First-principles data

When BeO (P4_2/mnm) is calculated with derived from diffusion Monte Carlo on cohesion (with LDA's fixed nodes) and from the RPA on formation and cohesion (on r2SCAN's orbitals), the cohesive-energy deficit in the random-phase approximation (RPA) is 0.20 eV per atom.